Computed values

optB86b-vdW predicts that the (100) surface of Ca2CrN3 in P-1 (9.4 Å film) has an electron affinity χ of 2.2 eV.
DFT (r2SCAN) gives a neutral Pt-site vacancy ($\mathrm{V_{Pt}}$) (next to 2 S and 4 Se) in a sheet of Pt$_{2}$SSe$_{3}$ (supercell of 24 atoms) an electron affinity χ of 5.0 eV.
hybrid DFT (HSE06) predicts that the (010) facet of CoPSe in Pca2$_{1}$ (11.1-Å-thick slab) has an electron affinity χ of 4.2 eV.
hybrid DFT (HSE06) gives a (010) film of NaGaO$_{2}$ (~7 Å thick, outermost Na replaced by Ag) an electron affinity χ of 4.3 eV.
rVV10 gives a sheet of ErSeI in Pmmn (2L) (remark: not the ground state; doubtful: the cells may be in different spin or electronic states, so their differences needn't come from the stated change) an electron affinity χ of 6.2 eV.
DFT (r2SCAN) gives the (11-20) surface of LaAgSeTe in R-3m (7.1 Å film) an electron affinity χ of 3.0 eV.
DFT (LDA) predicts that the (110) facet of Si$_{2}$CGe in Fmm2 (13.0-Å-thick slab) has an electron affinity χ of 4.7 eV.
r2SCAN+D3(BJ) gives Se on the I site ($\mathrm{Se_{I}}$) in a sheet of ZrS$_{2}$I$_{2}$ (site fraction 1/12) an electron affinity χ of 5.5 eV.
hybrid DFT (HSE06) gives the (11$\bar{2}$0) facet of Al$_{2}$B$_{2}$P$_{3}$Sb in R3m (9.1-Å-thick slab) an electron affinity χ of 4.4 eV.
r2SCAN+D3(BJ)-ATM predicts that the (100) facet of NaBTiO$_{4}$ in I$\bar{4}$ (4.9-Å-thick slab) has an electron affinity χ of 1.5 eV.
rVV10 predicts that a sheet of GaTe in R$\bar{3}$m (3L) has an electron affinity χ of 4.5 eV.
PBEsol+D3 predicts that the (100) facet of BaMgO$_{2}$ in P4/nmm (9.8-Å-thick slab) has an electron affinity χ of 1.4 eV.
HISS predicts that a (11-20) film of K2CuCoH6 (about 11 Å thick (on the ordered crystal's own axes), with F for the outermost H) has an electron affinity χ of 3.0 eV.
DFT-PBEsol gives the (110) facet of BaSn$_{2}$O$_{3}$ in C2/c (15.0-Å-thick slab) an electron affinity χ of 3.4 eV.
r2SCAN+rVV10 predicts that the (100) facet of InCrO$_{3}$ in Pnma (8.0-Å-thick slab) (remark: not the ground state) has an electron affinity χ of 4.6 eV.
r2SCAN+D3(BJ) gives the (100) facet of MgCd$_{2}$S$_{3}$ in Cmc2$_{1}$ (6.1-Å-thick slab) an electron affinity χ of 3.6 eV.